Simulation summary

## CaMnGe₂O₇ (C2), neutral Va_O defect (site 2 of 4), supercell size: 33 atoms
r²SCAN results
net μ_spin per cell: 9 Bohr magnetons
largest on-site spin moment: 3.232 Bohr magnetons

## Ni₅Al(10-10) surface (P-62m), slab thickness = 3.7 Å
PBEsol+DMFT results
calculated E_gap: 0.00 eV

## Mg₅In₂Sn₂, (001)-oriented film, thickness ≈ 12 Å, indices referred to the ordered cell
HISS results
calculated E_gap: 0.00 eV

## Nb₈Au(110) surface (I4/mmm), slab thickness = 6.8 Å
HSE results
density of electronic states g(E) within roughly 0.2 eV on either side of the Fermi level: 0.888 states/eV per atom

## ScSiSe3 (R-3)
rVV10 results
calculated Eg^dir: 1.307 eV

## Hf₂Mn₃Ga (R-3m), neutral Mn_Ga defect, vs. pure elements, 24 atoms/cell
PET-OMat-S (machine-learned potential) results
E_f: 0.24 eV

## InGa₃Al₃N₇ (R3m), neutral Va_N defect (site 4 of 7), vs. pure elements, 42 atoms/cell
PET-OMat-S (machine-learned potential) results
E_f: 3.92 eV

## Hf2Zr2CoRuSi4 (Cm)
TPSS results
remark: doubtful: it includes the strain energy of another functional's geometry
HfZrCoSi₂–HfZrRuSi₂ mixing energy (C2/m endmembers as reference): 10.21 meV per atom

## Ti₇Co₆ (R-3m)
MACE-MPA-0 (machine-learned potential) results
B0: 149 GPa

## Mg₂LaAs₂ (P-3m1)
PET-MAD-S 1.6 (machine-learned potential) results
heat of formation: -1.13 eV atom⁻¹

## Tl5Br4I (C2/m)
GGA-PBEsol results
remark: doubtful
harmonic average of the effective mass of holes over crystal directions: 0.355 m₀

## Ti₃Pd₅ (P4/mmm)
GGA-PBEsol results
cell volume per atom: 15.0 Å³/atom

## SrBiAsO₅ (P-1), N_O defect (site 5 of 5), 1/30 substitution
HSE results
calculated largest eigenvalue gap in the neighborhood of the Fermi level: 2.397 eV
calculated E_gap (HOMO-LUMO): 1.998 eV
net μ_spin per cell: 1 Bohr magnetons
largest on-site spin moment: 0.582 Bohr magnetons

## ZrIrSn (P-62c), Al_Sn defect, 1/12 substitution
r2SCAN-L results
density of electronic states g(E) within roughly 0.4 eV on either side of the Fermi level: 0.376 states/eV per atom

## KLaS₂ (R-3m)
r²SCAN results
heat of formation: -2.22 eV atom⁻¹

## Ag₆BiPSe₈ (F-43m)
r²SCAN results
cell volume per atom: 26.9 Å³/atom

## Ni₂AuCu (I-4m2), neutral Va_Ni defect (site 1 of 2), vs. pure elements, 32 atoms/cell
SevenNet-0 (machine-learned potential) results
E_f: 0.61 eV

## SnSi7 (P21/m), Al substituting for Sn, 12.5% Al
optB88-vdW results
density of electronic states g(E) within roughly 0.4 eV on either side of the Fermi level: 0.128 states/eV per atom

## Sc₅Se₄ (I4/m), neutral Va_Sc defect (5-fold site), supercell size: 27 atoms
HISS results
density of electronic states g(E) within roughly 0.4 eV on either side of the Fermi level: 0.603 states/eV per atom

## Sr3P2 (P-3m1), (10-10) surface, 8.8 Å film
mBEEF results
remark: doubtful: it includes the strain energy of another functional's geometry
surface energy γ: 1.05 J/m^2

## Be₄Sn₄P₄Bi₃Sb (P1)
HSE results
avg. distance from Sb to its 2 NNs: 2.482 Å

## Fe₁₃Ir₃ (P4/mmm)
r²SCAN results
density of electronic states g(E) within roughly 0.4 eV on either side of the Fermi level: 0.550 states/eV per atom
spin polarisation in the vicinity of the Fermi level: -34.53 %
largest on-site spin moment: 2.992 Bohr magnetons

## Ta₂Nb₂Mn(001) surface (I4/mmm), slab thickness = 8.1 Å
r²SCAN results
work function φ: 4.10 eV

## NaFeAlH₆ (P312)
B3PW91 results
calculated largest eigenvalue gap in the neighborhood of the Fermi level: 3.675 eV
calculated E_gap (HOMO-LUMO): 3.675 eV

## Zr₂GaC (R-3m)
r²SCAN results
length of lattice vector a: 3.333 Å
unit-cell parameter c: 21.03 Å
density: 6.507 g cm⁻³
mean nearest-neighbour distance: 2.467 Å
smallest interatomic separation: 2.307 Å

## Sn₃S₄Se₂ (R3)
rVV10 results
harmonic average of the effective mass of holes over crystal directions: 0.662 m₀
G_VRH: 19.19 GPa
Hill-averaged Young's modulus: 48.82 GPa
C11: 105.9 GPa
C12: 31.20 GPa

## TiMo₃ (Cmmm), neutral Va_Ti defect, supercell size: 36 atoms
HSE results
density of electronic states g(E) within roughly 0.4 eV on either side of the Fermi level: 0.594 states/eV per atom

## LaY₄Ag (P4/mmm)
HSE results
density of electronic states g(E) within roughly 0.4 eV on either side of the Fermi level: 1.169 states/eV per atom

## TiV₂Ta₃Ge₃ (Amm2)
optPBE-vdW results
heat of formation: -0.32 eV atom⁻¹

## BaCoF₆ (R-3m), neutral Va_Ba defect, vs. pure elements, 32 atoms/cell
r2SCAN+rVV10 results
remark: doubtful: it includes the strain energy of another functional's geometry
E_f: 14.55 eV

## KBiSe2 (R3m), neutral Bi vacancy, 28-atom cell, from the pure elements
SevenNet-l3i5+D3(BJ) (machine-learned potential) results
E_f: 3.07 eV

## Au₈Al(100) surface (C2/m), slab thickness = 4.4 Å
GGA-PBEsol results
work function φ: 4.98 eV